First-principles data

gas-phase dissociation PH2(OiPr)⁺ → PH2 + OiPr⁺ (rearranged) by ωB97M-V//ωB97X-D3(BJ) (remark: not checked against measurements) => D(0 K) 0.39 eV
the gas-phase dissociation Hacac⁺ → CH3C(CH)OH + CH3CO⁺, parent molecule: acetylacetone (enol) by ωB97M-V//ωB97X-D3(BJ) (remark: not checked against measurements) => D(0 K) 2.97 eV
the gas-phase dissociation ZnMe(NEt2)⁺ → Zn(NEt2)⁺ + CH3 by ωB97M-V//ωB97X-D3(BJ) (remark: not checked against measurements) => D(0 K) 3.23 eV
the gas-phase dissociation ZrHCl3⁺ (rearranged) → ZrHCl2⁺ + Cl by ωB97M-V//ωB97X-D3(BJ) (remark: not checked against measurements) => D(0 K) 2.88 eV
the gas-phase dissociation NbOBr3⁻ → NbBr3⁻ + O by ωB97M-V//ωB97X-D3(BJ) (remark: not checked against measurements; unsure, as CCSD(T) disagrees) => D(0 K) 7.43 eV
gas-phase dissociation FeI2(CO)2⁺ (rearranged) → FeI2(CO) + CO⁺ by ωB97M-V//ωB97X-D3(BJ) (remark: not checked against measurements; spin-contaminated) => D(0 K) 6.13 eV
the gas-phase dissociation CH2FCHF⁻ (in loosely held pieces) → CH2FCH⁻ (as loosely held pieces) + F, parent molecule: 1,2-difluoroethyl radical by ωB97M-V//ωB97X-D3(BJ) (remark: not checked against measurements) => D(0 K) 5.34 eV
the gas-phase dissociation MoO2Cl(OMe)⁺ → MoO2Cl⁺ + OCH3 by ωB97M-V//ωB97X-D3(BJ) (remark: not checked against measurements) => D(0 K) 2.73 eV